{"formula": "trigonal MgHgZn2Te4 (magnesium mercury zinc telluride)", "sg": "#156", "case": "(11-20) slab, film 8.8 angstroms in thickness", "xc": "r²SCAN", "ionization potential [eV]": 5.55}
{"formula": "16H polytype of cadmium diiodide", "sg": "#186", "case": "ultrathin sheet, number of layers: 3", "xc": "rVV10", "ionization potential [eV]": 6.38}
{"formula": "monoclinic ordered CaS0.8Se0.2", "sg": "#12", "case": "(110) slab, film 7.6 angstroms in thickness", "xc": "GGA-PBEsol", "ionization potential [eV]": 4.56}
{"formula": "IrAsTe", "sg": "P21/c", "case": "(010) surface, 12.3 Å film", "xc": "r²SCAN", "ionization potential [eV]": 4.92}
{"formula": "orthorhombic CGe3Sn2", "sg": "#44", "case": "(100) slab, film 7.8 angstroms in thickness", "xc": "GGA-PBEsol", "ionization potential [eV]": 4.39}
{"formula": "W2S3Te", "sg": "P2/m", "case": "sheet, 1 layer", "xc": "TASK", "remark": "doubtful", "ionization potential [eV]": 4.79}
{"formula": "monoclinic Pb7Se6Te", "sg": "#12", "case": "(100) slab, film 13.6 angstroms in thickness", "xc": "GGA-PBEsol", "ionization potential [eV]": 4.50}
{"formula": "beta-silver gallate", "case": "(010) slab, film 7.1 angstroms in thickness", "xc": "r2SCAN+rVV10+SOC", "ionization potential [eV]": 6.01}
{"formula": "monoclinic Cd2Cs2Po2S", "sg": "#12", "case": "(010) slab, film 7.1 angstroms in thickness", "xc": "r2SCAN+rVV10", "ionization potential [eV]": 4.50}
{"formula": "orthorhombic strontium dioxide (SrO2)", "sg": "#71", "case": "(010) slab, film 10.9 angstroms in thickness", "xc": "HSE", "ionization potential [eV]": 4.67}
{"formula": "rhombohedral ordered CdS0.4Se0.6", "sg": "#160", "case": "(11-20) slab, film 6.3 angstroms in thickness", "xc": "GGA-PBEsol", "ionization potential [eV]": 5.72}
{"formula": "hexagonal aluminum(III) oxide (Al2O3)", "sg": "#194", "case": "(10-10) slab, film 10.5 angstroms in thickness", "xc": "HSE", "ionization potential [eV]": 7.12}